Calculated properties

* clean (001) face of TiSi2 in the C54 structure, surface Ti atom (bonded to 7 Si, and to Cl of the adsorbate; 0.1 Å above the adsorbate-free surface's top heavy atom) beside intact adsorbed AlCl3, coverage 0.64 per nm²: PBEsol ΔSCF on r2SCAN+rVV10 geometries (remark: its lab check passed, but had no case like this; the thin slab distorts; the surface is metastable, as it has a lower form; at best metastable, as a reacted form is lower; a bond of the surface opens) titanium 2p3/2 core-electron binding energy shift (ΔCEBE) from the same level in the substrate 0.63 eV
* bare (100) face of TiN, surface Ti atom (bonded to 5 N, and to S of the adsorbate; 0.1 Å below the adsorbate-free surface's top heavy atom) beside intact adsorbed thiophene, coverage 0.86 per nm²: RPBE ΔSCF on r2SCAN+rVV10 geometries (remark: its lab check passed, but had no case like this) titanium 2p3/2 core-electron binding energy shift (ΔCEBE) from the same level in the substrate 0.08 eV